Calculations on PtAl (P2_13) with RPBE on rescaled r2SCAN geometries (remark: not checked against measurements) yield a bulk ballistic conductance per unit area along [111] at 300 K of 0.233 ×10¹⁵ S/m². Calculations on RhAl (Pm-3m) with r2SCAN (remark: not checked against measurements) yield a bulk ballistic conductance per unit area along [001] at 300 K of 0.469 ×10¹⁵ S/m². With PBEsol on rescaled r2SCAN geometries, we obtain for RhSi (P2_13) (remark: not checked against measurements) a bulk ballistic conductance per unit area along [1-21] at 300 K of 0.101 ×10¹⁵ S/m². Calculations on ZrN (Fm-3m) with r2SCAN (remark: not checked against measurements) yield a bulk ballistic conductance per unit area along [1-10] at 300 K of 1.13 ×10¹⁵ S/m². With RPBE on rescaled r2SCAN geometries, we obtain for Mo (Im-3m) (remark: not checked against measurements) a bulk ballistic conductance per unit area along [001] at 300 K of 1.25 ×10¹⁵ S/m². Calculations on Os (P6_3/mmc) with r2SCAN (remark: not checked against measurements) yield a bulk ballistic conductance per unit area along [1-100] at 300 K of 1.12 ×10¹⁵ S/m². With r2SCAN, we obtain for NiAl (Pm-3m) (remark: not checked against measurements) a bulk ballistic conductance per unit area along [010] at 300 K of 0.988 ×10¹⁵ S/m².